Simulation summary

Calculations on ZnO (space group Pnma) with DFT-r2SCAN yield an electron density-of-states effective mass of 0.21 m0, an effective density of states in the conduction band at room temperature of 2.4e+18 per cm³, a gap to the next-higher conduction band of 1.98 eV, an effective hole mass of 1.4 m0, a density of states effective mass of holes of 2.1 m0 and a VB effective density of states at room temperature of 7.4e+19 per cm³. In the lab, ZnO (P63mc) shows a hole mass of 0.59 m_e (overall value).
With r2SCAN+rVV10, we obtain for C8H4Cu3IN8 (space group C2/m) an electron density-of-states effective mass of 7.2 m0, an effective density of states in the conduction band at room temperature of 4.9e+20 per cm³, a gap to the next-higher conduction band of 0.03 eV, an effective hole mass of 3.1 m0, a density of states effective mass of holes of 4.3 m0 and a VB effective density of states at room temperature of 2.2e+20 per cm³.
With DFT-r2SCAN, we obtain for BaAgZrF7 (space group Pnma) an electron density-of-states effective mass of 0.72 m0, an effective density of states in the conduction band at room temperature of 1.5e+19 per cm³, a gap to the next-higher conduction band of 0.40 eV, an effective hole mass of 37 m0, a density of states effective mass of holes of 21 m0 and a VB effective density of states at room temperature of 2.4e+21 per cm³.
Calculations on GaVO3 (space group Cmcm) with r2SCAN+U yield an electron density-of-states effective mass of 2.6 m0, an effective density of states in the conduction band at room temperature of 1e+20 per cm³, a separation between the lowest conduction band and the next one of the same spin of 0.24 eV, an effective hole mass of 4.1 m0, a density of states effective mass of holes of 5.7 m0 and a VB effective density of states at room temperature of 3.4e+20 per cm³.
With r2SCAN+rVV10, we obtain for AuS2Cl2 (space group P-1) an electron density-of-states effective mass of 3.7 m0, an effective density of states in the conduction band at room temperature of 1.8e+20 per cm³, a gap to the next-higher conduction band of 0.13 eV, an effective hole mass of 0.84 m0, a density of states effective mass of holes of 1.4 m0 and a VB effective density of states at room temperature of 4.4e+19 per cm³.
Calculations on C9H7N3OS (space group P-1) with r2SCAN+rVV10 yield an electron density-of-states effective mass of 8.4 m0, an effective density of states in the conduction band at room temperature of 6.1e+20 per cm³, a gap to the next-higher conduction band of 0.12 eV, an effective hole mass of 7.6 m0, a density of states effective mass of holes of 7.0 m0 and a VB effective density of states at room temperature of 4.7e+20 per cm³.
With r2SCAN+rVV10, we obtain for Cs5AsSe4Cl2 (space group Amm2) an electron density-of-states effective mass of 2.4 m0, an effective density of states in the conduction band at room temperature of 9.6e+19 per cm³, a gap to the next-higher conduction band of 1.81 eV, an effective hole mass of 3.7 m0, a density of states effective mass of holes of 4.2 m0 and a VB effective density of states at room temperature of 2.1e+20 per cm³.
Calculations on Sr3Al2ZrO8 (space group P-3m1) with DFT-r2SCAN yield an electron density-of-states effective mass of 0.59 m0, an effective density of states in the conduction band at room temperature of 1.1e+19 per cm³, a gap to the next-higher conduction band of 0.27 eV, an effective hole mass of 6.0 m0, a density of states effective mass of holes of 8.0 m0 and a VB effective density of states at room temperature of 5.7e+20 per cm³.